Simulation summary

| Compound | Symmetry | Method | Result |
|---|---|---|---|
| Ba4In2N | I41/amd | r²SCAN | n(Ba 5p) per atom summed over filled states 6.0; mean energy of the filled barium 5p states measured from the Fermi level -13.81 eV; n(In 5s) per atom summed over filled states 1.6; mean energy of the filled indium 5s states measured from the Fermi level -4.80 eV; n(In 5p) per atom summed over filled states 2.8; mean energy of the filled indium 5p states measured from the Fermi level -0.76 eV |
| LaNiZn | C2/m | r²SCAN | n(La 5d) per atom summed over filled states 2.6; mean energy of the filled lanthanum 5d states measured from the Fermi level -2.14 eV; n(La 4f) per atom summed over filled states 0.2; mean energy of the filled lanthanum 4f states measured from the Fermi level -1.59 eV; n(Ni 3d) per atom summed over filled states 8.9; mean energy of the filled nickel 3d states measured from the Fermi level -2.00 eV |
| RhPtSb$_{2}$ | P-3m1, #164 | r²SCAN | n(Sb 5p) per atom summed over filled states 3.2; mean energy of the filled antimony 5p states measured from the Fermi level -4.21 eV |
| CsCuHgF$_{6}$ | Imma, #74 | r²SCAN | n(F 2p) per atom summed over filled states 5.7; fluorine 2p band centre (filled states only, valence band top at zero) -2.66 eV |
| Mg$_{5}$Al | P1, #1 | r²SCAN | n(Al 3p) per atom summed over filled states 3.3; mean energy of the filled aluminum 3p states measured from the Fermi level -2.87 eV |
| Sc2SnP | Cmcm | r²SCAN | n(Sc 3d) per atom summed over filled states 1.9; mean energy of the filled scandium 3d states measured from the Fermi level -2.11 eV; n(Sn 5s) per atom summed over filled states 1.4; mean energy of the filled tin 5s states measured from the Fermi level -7.77 eV; n(Sn 5p) per atom summed over filled states 3.1; mean energy of the filled tin 5p states measured from the Fermi level -2.68 eV |
| Pd5Sb2Te2 | C2/m | r²SCAN | n(Pd 4d) per atom summed over filled states 9.3; mean energy of the filled palladium 4d states measured from the Fermi level -3.26 eV; n(Sb 5s) per atom summed over filled states 1.7; mean energy of the filled antimony 5s states measured from the Fermi level -9.69 eV; n(Sb 5p) per atom summed over filled states 3.2; mean energy of the filled antimony 5p states measured from the Fermi level -3.91 eV |
| ZnCo3(P2O7)2 | P21/c | r2SCAN+U | n(Zn 3d) per atom summed over filled states 10; zinc 3d band centre (filled states only, valence band top at zero) -5.29 eV; n(Co 3d) per atom summed over filled states 7.2; cobalt 3d band centre (filled states only, valence band top at zero) -2.47 eV; n(P 3p) per atom summed over filled states 1.1; phosphorus 3p band centre (filled states only, valence band top at zero) -6.20 eV |
| Fe$_{2}$Sb | I4/mmm, #139 | r²SCAN | n(Fe 3d) per atom summed over filled states 6.7; mean energy of the filled iron 3d states measured from the Fermi level -2.93 eV; n(Sb 5s) per atom summed over filled states 1.7; mean energy of the filled antimony 5s states measured from the Fermi level -9.93 eV; n(Sb 5p) per atom summed over filled states 3.8; mean energy of the filled antimony 5p states measured from the Fermi level -3.76 eV |
| Ti$_{6}$Sn$_{2}$N | Fm-3m, #225 | r²SCAN | n(Ti 3d) per atom summed over filled states 2.9; mean energy of the filled titanium 3d states measured from the Fermi level -1.64 eV; n(Sn 5s) per atom summed over filled states 1.3; mean energy of the filled tin 5s states measured from the Fermi level -8.66 eV; n(Sn 5p) per atom summed over filled states 3.3; mean energy of the filled tin 5p states measured from the Fermi level -3.34 eV |
| LaSc$_{3}$Al$_{4}$ | Pmma, #51 | r²SCAN | n(La 5d) per atom summed over filled states 2.7; mean energy of the filled lanthanum 5d states measured from the Fermi level -1.97 eV; n(La 4f) per atom summed over filled states 0.1; mean energy of the filled lanthanum 4f states measured from the Fermi level -1.22 eV; n(Sc 3d) per atom summed over filled states 1.9; mean energy of the filled scandium 3d states measured from the Fermi level -1.59 eV |
| AmBr$_{2}$ | Pnma, #62 | r2SCAN+rVV10 | n(Am 6d) per atom summed over filled states 1.3; n(Am 5f) per atom summed over filled states 7.0; americium 5f band centre (filled states only, valence band top at zero) -0.26 eV; n(Br 4p) per atom summed over filled states 5.3; bromine 4p band centre (filled states only, valence band top at zero) -4.74 eV |
| Ni2BeSi2 | P-3m1 | r²SCAN | n(Ni 3d) per atom summed over filled states 8.9; mean energy of the filled nickel 3d states measured from the Fermi level -3.32 eV; n(Si 3p) per atom summed over filled states 2.8; mean energy of the filled silicon 3p states measured from the Fermi level -5.29 eV |
| Cu$_{3}$NiS$_{4}$ | I-42m, #121 | r²SCAN | n(Cu 3d) per atom summed over filled states 9.5; mean energy of the filled copper 3d states measured from the Fermi level -2.67 eV; n(Ni 3d) per atom summed over filled states 8.5; mean energy of the filled nickel 3d states measured from the Fermi level -2.76 eV; n(S 3p) per atom summed over filled states 4.8; mean energy of the filled sulfur 3p states measured from the Fermi level -3.77 eV |
| Pt$_{3}$Si | P2$_{1}$/m, #11 | r²SCAN | n(Pt 5d) per atom summed over filled states 9.0; mean energy of the filled platinum 5d states measured from the Fermi level -3.63 eV; n(Si 3p) per atom summed over filled states 2.7; mean energy of the filled silicon 3p states measured from the Fermi level -5.68 eV |
| C$_{14}$H$_{12}$BBrF$_{4}$O$_{2}$ | P-1, #2 | r2SCAN+rVV10 | n(C 2p) per atom summed over filled states 2.8; carbon 2p band centre (filled states only, valence band top at zero) -4.07 eV; n(H 1s) per atom summed over filled states 0.7; hydrogen 1s band centre (filled states only, valence band top at zero) -4.81 eV; n(B 2p) per atom summed over filled states 0.8; boron 2p band centre (filled states only, valence band top at zero) -5.53 eV |